First-principles data

crystal & symmetry & system & functional & result \\
\hline
Mo$_{2}$Ga & #194 & - & revPBE & density of states within about 0.2 eV of the Fermi level 0.880 states/eV per atom \\
VNbO$_{4}$ & #65 & +1% uniaxial strain along [010] & DFT (PBE) & density of states within about 0.2 eV of the Fermi level 0.540 states/eV per atom; spin polarisation near the Fermi level 83.13 %; largest spin moment on one atom 1.596 μB; energy relative to the unstrained cell 0.940 meV/atom; uniaxial stress, positive in tension 3.086 GPa \\
Hf$_{2}$ZrTiN$_{4}$ & #10 & - & DFT (PBEsol) & density of states within about 0.2 eV of the Fermi level 0.351 states/eV per atom \\
PtAu & P-6m2 & - & r2SCAN meta-GGA & density of states within about 0.2 eV of the Fermi level 0.489 states/eV per atom; mean Fermi velocity 7.509 10⁵ m/s \\
NbO$_{2}$ & #194 & - & DFT-LDA & density of states within about 0.2 eV of the Fermi level 0.725 states/eV per atom \\
Si$_{7}$C & #215 & -3% biaxial strain in the (001) plane & DFT (PBEsol) & density of states within about 0.2 eV of the Fermi level 0.108 states/eV per atom; energy relative to the unstrained cell 19.97 meV/atom; mean in-plane stress, positive in tension -6.309 GPa \\
NaVSe2 & R-3m & - & DFT (PBE) & density of states within about 0.2 eV of the Fermi level 1.086 states/eV per atom; mean Fermi velocity 0.915 10⁵ m/s; spin polarisation near the Fermi level 100 %; largest spin moment on one atom 2.470 μB \\
AuCuSn$_{2}$ & #51 & -1.5% uniaxial strain along [010] & DFT (PBE) & density of states within about 0.2 eV of the Fermi level 0.363 states/eV per atom; energy relative to the unstrained cell 0.823 meV/atom; uniaxial stress, positive in tension -0.769 GPa \\